First-principles data

Crystal	Space group	System	Functional	Result	experimental value
Rb2NaBiF6	Fm-3m	-	r2SCAN+rVV10	density 4.84 g/cm³; cohesive energy 3.94 eV/atom	-
hexagonal Al3BC	P6_3/mmc, #194	-	GGA-PBE	shear modulus 128 GPa; Young's modulus 296 GPa	-
hexagonal lithium fluoride	P6_3/mmc, #194	-	r²SCAN	density 2.70 g/cm³; cohesive energy 4.35 eV/atom	LiF (Fm-3m): density 2.64 g/cm³ (single crystal, 295.4 K), cohesive energy 4.42 eV per atom (six-coordinate structure)
monoclinic LiGd4O2N3	C2/m, #12	-	r²SCAN	formation energy -2.25 eV/atom	-
monoclinic Sr3BeSiP4	C2, #5	-	r²SCAN	net magnetic moment 0.00 μB/atom	-
monoclinic Zr2NiSi2	C2/m, #12	-	r²SCAN	formation energy -0.96 eV/atom	-
monoclinic ScZr8Cd	P2_1/m, #11	-	r²SCAN	net magnetic moment 0.11 μB/atom	-
K2NbS3	C2/m	-	HSE	calculated least direct gap 1.90 eV	-
monoclinic RbCu3Br4	P2, #3	-	r2SCAN+rVV10	formation energy -0.73 eV/atom	-
hexagonal HfTa2B6	P6/mmm, #191	-	r²SCAN	volume 9.3 Å³/atom	-
Ba3ZnO4	R-3c	-	r²SCAN	density 6.03 g/cm³; energy above competing phases 27 meV/atom; cohesive energy 4.87 eV/atom	-
CsNdNb2O7	P4/mmm	-	r²SCAN	density 5.58 g/cm³; energy above competing phases 41 meV/atom	-
monoclinic AgCd3SeI5	Cm, #8	-	HSE	net magnetic moment 0.00 μB/atom	-
orthorhombic Pb2MnO4	Fmm2, #42	-	r2SCAN+rVV10	largest atomic moment 2.39 μB; magnetisation 0.00 T; lead of parallel spins over the best other order -49 meV per magnetic atom	-
Fe2SeS3	R-3	-	r²SCAN	net magnetic moment 0.00 μB/atom	-
tetragonal Cs2Hg3F6	I4/mmm, #139	-	r²SCAN	density 6.32 g/cm³; energy above competing phases 214 meV/atom; cohesive energy 2.54 eV/atom	-
monoclinic Cu5Co2O7	C2/m, #12	-	r2SCAN+U	net magnetic moment 0.00 μB/atom	-
monoclinic ordered Rb1.5K0.5AuSb	Pm, #6	-	r²SCAN	formation energy -0.61 eV/atom	-
cubic Ba3PH3	Pm-3m, #221	-	HSE	calculated least direct gap 1.94 eV	-
hexagonal Rb3TiS3Br	P6_3, #173	-	r2SCAN+rVV10	volume 30.9 Å³/atom	-
monoclinic CdMnSi2O6	C2, #5	-	r2SCAN+U	largest atomic moment 4.25 μB; magnetisation 0.00 T; lead of parallel spins over the best other order -12 meV per magnetic atom	-
GdTa2W2C5	R-3m	-	r²SCAN	largest atomic moment 6.89 μB; magnetisation 0.00 T; size of the spin polarisation at Fermi level 0.0 %; lead of parallel spins over the best other order -5 meV per magnetic atom	-
trigonal mercury(II) fluoride	P-3m1, #164	-	r2SCAN+D4	net magnetic moment 0.00 μB/atom	-
cubic CsCuH2	Fd-3m, #227	-	r²SCAN	volume 16.2 Å³/atom	-
cubic Ba2PdWO6	Fm-3m, #225	-	r²SCAN	formation energy -2.41 eV/atom	-
rhombohedral VReCl6	R3, #146	-	r2SCAN+U	volume 24.5 Å³/atom	-
tetragonal K3Mn4F13	I4/mmm, #139	-	r²SCAN	largest atomic moment 4.11 μB; magnetisation 0.00 T; lead of parallel spins over the best other order -20 meV per magnetic atom	-
monoclinic Cs6Au3Bi	C2/m, #12	-	GGA-PBE	net magnetic moment 0.00 μB/atom	-
FeTi2VO7	P-1	double counting: following, kelvin: 600	PBEsol+DMFT at 600 K, paramagnetic	gap of the paramagnet by DMFT 0.6 eV	-
cubic ZrBe2	Fd-3m, #227	-	r²SCAN	shear modulus 90 GPa; Young's modulus 212 GPa	-
cubic Sr2VMoO6	Fm-3m, #225	-	r²SCAN	density 5.77 g/cm³; energy above competing phases -5 meV/atom; cohesive energy 5.96 eV/atom; states at Fermi level 0.15 per eV per atom	-
tetragonal BaMn2Sb2	I4/mmm, #139	-	r2SCAN+rVV10	density 5.91 g/cm³; energy above competing phases -83 meV/atom; cohesive energy 3.69 eV/atom	-